At the r2SCAN meta-GGA level, cubic KTO (-4.5% uniaxial strain along [001]) shows an E(ε) − E(0) of 42.06 meV per atom and a σ (uniaxial, tension positive) of -24.77 GPa. At the DFT-LDA level, zinc blende Si$_{0.5}$Ge$_{0.5}$ (-2.4% biaxial strain in the (001) plane) shows an E(ε) − E(0) of 12.18 meV per atom and a half-trace of the in-plane stress tensor (compression negative) of -3.986 GPa. At the MACE-MPA-0 (machine-learned potential) level, NaNCO in R3m (+2.4% biaxial strain in the (0001) plane) shows an E(ε) − E(0) of 2.033 meV per atom and a half-trace of the in-plane stress tensor (compression negative) of 0.863 GPa. According to Stillinger-Weber (force field), zinc blende ZnSe (+2% biaxial strain in the (001) plane) has an E(ε) − E(0) of 5.377 meV per atom and a half-trace of the in-plane stress tensor (compression negative) of 1.927 GPa. At the Stillinger-Weber (force field) level, hexagonal zinc sulphide (+2.4% uniaxial strain along [0001]) shows an E(ε) − E(0) of 2.152 meV per atom and a σ (uniaxial, tension positive) of 1.494 GPa. According to SCC-DFTB (tight binding), elemental silver in Fm-3m (-0.75% biaxial strain in the (001) plane) (remark: doubtful: the k-mesh, or the interpolation on it, may be too coarse) has an E(ε) − E(0) of -0.350 meV per atom and a half-trace of the in-plane stress tensor (compression negative) of 0.074 GPa. At the PBE+D3 level, Al$_3$P$_2$Sb in I-4m2 (+0.8% biaxial strain in the (001) plane) shows an E(ε) − E(0) of 0.999 meV per atom and a half-trace of the in-plane stress tensor (compression negative) of 0.855 GPa. According to PET-OMAD-S+D3(BJ) (machine-learned potential), Ga$_2$AlNAs$_2$ in I-4m2 (+2% biaxial strain in the (001) plane, other dimensions held) has an E(ε) − E(0) of 8.979 meV per atom and a half-trace of the in-plane stress tensor (compression negative) of 3.909 GPa. According to DFT (PBE), carbon in Fd-3m (+0.8% biaxial strain in the (001) plane) has an E(ε) − E(0) of 2.577 meV per atom and a half-trace of the in-plane stress tensor (compression negative) of 8.912 GPa. According to WC, wurtzite boron phosphide in P6$_3$mc (-2.4% biaxial strain in the (11-20) plane) has an E(ε) − E(0) of 20.82 meV per atom and a half-trace of the in-plane stress tensor (compression negative) of -11.93 GPa. At the DFT (PBE) level, magnesium germanium nitride in R3m (-2.4% biaxial strain in the (0001) plane) shows an E(ε) − E(0) of 15.36 meV per atom and a half-trace of the in-plane stress tensor (compression negative) of -8.345 GPa. According to PET-OMat-S (machine-learned potential), cadmium diarsenide in I4$_1$22 (-2.4% biaxial strain in the (001) plane) has an E(ε) − E(0) of 4.263 meV per atom and a half-trace of the in-plane stress tensor (compression negative) of -1.129 GPa. According to DFT (PBEsol), fluorite-type PtGa$_2$ in Fm-3m (+1% biaxial strain in the (110) plane) (remark: doubtful) has an E(ε) − E(0) of 1.419 meV per atom. According to Stillinger-Weber (force field), wurtzite cadmium selenide in P6$_3$mc (-3% biaxial strain in the (0001) plane, other dimensions held) has an E(ε) − E(0) of 21.44 meV per atom and a half-trace of the in-plane stress tensor (compression negative) of -4.367 GPa. At the PET-MAD-S 1.6 (machine-learned potential) level, rutile stannic oxide in P4$_2$/mnm (+2.25% biaxial strain in the (001) plane, other dimensions held) shows an E(ε) − E(0) of 14.73 meV per atom and a half-trace of the in-plane stress tensor (compression negative) of 8.126 GPa. At the MEAM (force field) level, hexagonal close-packed lithium metal (-3% uniaxial strain along [0001]) shows an E(ε) − E(0) of 1.784 meV per atom and a σ (uniaxial, tension positive) of -0.771 GPa.